Within PBEsol ΔSCF on r2SCAN+rVV10 geometries, a Cl atom (bonded to W, and to Al of the surface; one of 4 alike) of intact adsorbed WCl5 on bare NiAl(110) (coverage 1.08 per nm²) (remark: not checked against measurements) is found to have a Cl 2p3/2 binding energy shift relative to Cl bonded to H in gas-phase HCl (work function of the adsorbate-free surface added) of -3.93 eV.

Within r2SCAN ΔSCF on r2SCAN+rVV10 geometries, a Cl atom (bonded to Hf, and to Zr of the surface; one of 2 alike) of intact adsorbed HfCl4 on bare monoclinic ZrO2(-111) (coverage 0.75 per nm²) (remark: not checked against measurements; partly dissociated, with a bond stretched by over 18%) is found to have a Cl 2p3/2 binding energy minus that of Cl bonded to Hf in gaseous HfCl$_4$ of -2.57 eV, a ΔBE_initial(Cl 2p3/2) vs. Cl bonded to Hf in HfCl$_4$(g) of -1.28 eV and a final-state relaxation contribution to the Cl 2p3/2 chemical shift from chlorine bonded to hafnium in the free HfCl$_4$ molecule of -1.29 eV.

A Cl atom (in Cl3Hf; bonded to Hf, and to Si of the surface; one of 3 alike) of the adsorbed product of the step HfCl4 → HfCl3* + Cl* on beta-Si$_3$N$_4$ (0001) (clean surface) (θ = 0.67 nm⁻²) was studied in PBEsol ΔSCF on r2SCAN+rVV10 geometries (remark: not checked against measurements; the surface is metastable, as it has a lower form; the product may have lower forms), where its Cl 2p3/2 binding energy minus that of Cl bonded to Hf in gaseous HfCl$_4$ equals -0.20 eV.

Within PBEsol ΔSCF on r2SCAN+rVV10 geometries, a Cl atom (bonded to Si of the surface) of reacted Cl2 (split into Cl (on Ge) and Cl (on Si)) on Si0.5Ge0.5(100)-(2×1), with one H on each dimer atom (coverage 0.82 per nm²) (remark: not checked against measurements; one random arrangement of the alloy; other products may be lower) is found to have a Cl 2p3/2 core-level shift with respect to Cl bound to another Cl in gaseous Cl$_2$ of -4.12 eV.

A Cl atom (in Cl2Ti; bonded to Ti) of reacted TiCl4 (split into Cl2Ti (on Mo and O) and 2 × Cl (on Mo)) on O-covered Mo(110) (0.50 ML, threefold sites, 2×1) (θ = 0.89 nm⁻²) was studied in r2SCAN ΔSCF on r2SCAN+rVV10 geometries (remark: not checked against measurements; other products may be lower), where its Cl 2p3/2 binding energy shift relative to Cl bonded to Ti in gas-phase TiCl$_4$ (work function of the adsorbate-free surface added) equals -2.58 eV, its initial-state contribution to the Cl 2p3/2 core-level shift relative to Cl bonded to Ti in gas-phase TiCl$_4$, with the work function of the adsorbate-free surface added equals -0.72 eV and its final-state contribution to the Cl 2p3/2 core-level shift relative to Cl bonded to Ti in gas-phase TiCl$_4$, with the work function of the adsorbate-free surface added equals -1.86 eV.

Within r2SCAN ΔSCF on r2SCAN+rVV10 geometries, a Cl atom (bonded to Al, and to Si of the surface) of intact adsorbed AlMe2Cl on bare Si(100), with buckled dimers (p(2×2)) (coverage 0.85 per nm²) (remark: not checked against measurements; partly dissociated, with a bond stretched by over 18%; at best metastable, as a reacted form is lower) is found to have a core-level Cl 2p3/2 binding-energy shift (relative to Cl bonded to Al in gaseous AlMe2Cl) of -0.75 eV, an initial-state part of the Cl 2p3/2 shift (relative to Cl bonded to Al in gaseous AlMe2Cl) of 1.66 eV and a final-state (screening) part of the Cl 2p3/2 shift (relative to Cl bonded to Al in gaseous AlMe2Cl) of -2.41 eV.

A Cl atom (in Cl5Si2; bonded to Si; one of 5 alike) of reacted Si2Cl6 (split into Cl5Si2 (on O) and Cl (with no bond to the surface)) on amorphous HfO$_2$ with a surface OH density of 6.7 nm⁻² (θ = 0.84 nm⁻²) was studied in PBEsol ΔSCF on r2SCAN+rVV10 geometries (remark: not checked against measurements; one small patch, and a learned potential made the glass; other products may be lower), where its Cl 2p3/2 binding energy minus that of Cl bonded to Si in gaseous Si$_2$Cl$_6$ equals -1.75 eV.

Within PBEsol ΔSCF on r2SCAN+rVV10 geometries, a Cl atom (bonded to Ir of the surface) of reacted Si2Cl6 (split into Cl2Si (on Ir and O), Cl3OSi (with O from the slab, on Ir) and Cl (on Ir)) on Ir(111), with a quarter layer of O in fcc hollows (2×2) (coverage 0.98 per nm²) (remark: not checked against measurements; other products may be lower) is found to have a Cl 2p3/2 binding energy shift relative to Cl bonded to Si in gas-phase Si$_2$Cl$_6$ (work function of the adsorbate-free surface added) of -3.56 eV.

A Cl atom (bonded to Ta, and to Ru of the surface; one of 2 alike) of intact adsorbed TaCl5 on O-precovered Ru(0001) (0.25 ML, hcp sites, 2×2) (θ = 0.99 nm⁻²) was studied in r2SCAN ΔSCF on r2SCAN+rVV10 geometries (remark: not checked against measurements), where its Cl 2p3/2 binding energy shift relative to Cl bonded to Ta in gas-phase TaCl$_5$ (2.32 Å from its heavy neighbor), with the adsorbate-free surface's work function added equals -1.54 eV, its initial-state part of the Cl 2p3/2 shift (relative to Cl bonded to Ta in gaseous TaCl5, 2.32 Å from its heavy neighbour, after adding the adsorbate-free surface's work function) equals 0.73 eV and its final-state (screening) part of the Cl 2p3/2 shift (relative to Cl bonded to Ta in gaseous TaCl5, 2.32 Å from its heavy neighbour, after adding the adsorbate-free surface's work function) equals -2.27 eV.

A Cl atom (bonded to 2 In of the surface) of the adsorbed product of the step HfCl4 → HfCl3* + Cl* on adsorbate-free In$_2$O$_3$(111) in the bixbyite structure (θ = 0.56 nm⁻²) was studied in r2SCAN ΔSCF on r2SCAN+rVV10 geometries (remark: not checked against measurements; the product may have lower forms), where its Cl 2p3/2 binding energy minus that of Cl bonded to Hf in gaseous HfCl$_4$ equals -2.59 eV, its ΔBE_initial(Cl 2p3/2) vs. Cl bonded to Hf in HfCl$_4$(g) equals -0.99 eV and its final-state relaxation contribution to the Cl 2p3/2 chemical shift from chlorine bonded to hafnium in the free HfCl$_4$ molecule equals -1.60 eV.

A Cl atom (in a molecule with no bond to the surface; bonded to Hf) of intact adsorbed HfCp2Cl2 on amorphous SiO$_2$ with a surface OH density of 4.1 nm⁻² (θ = 0.69 nm⁻²) was studied in r2SCAN ΔSCF on r2SCAN+rVV10 geometries (remark: not checked against measurements; one small patch, and a learned potential made the glass; the surface is metastable, as it has a lower form), where its core-level Cl 2p3/2 binding-energy shift (relative to Cl bonded to Hf in gaseous HfCp2Cl2) equals -0.14 eV, its initial-state part of the Cl 2p3/2 shift (relative to Cl bonded to Hf in gaseous HfCp2Cl2) equals 0.42 eV and its final-state (screening) part of the Cl 2p3/2 shift (relative to Cl bonded to Hf in gaseous HfCp2Cl2) equals -0.56 eV.

Within PBEsol ΔSCF on r2SCAN+rVV10 geometries, a Cl atom (bonded to 3 Co of the surface) of reacted MoCl5 (split into Cl4Mo (on Co) and Cl (on Co)) on adsorbate-free Co (0001) facet (θ = 1.19 nm⁻²) (remark: not checked against measurements; other products may be lower) is found to have a Cl 2p3/2 binding energy shift relative to Cl bonded to H in gas-phase HCl (work function of the adsorbate-free surface added) of -3.69 eV.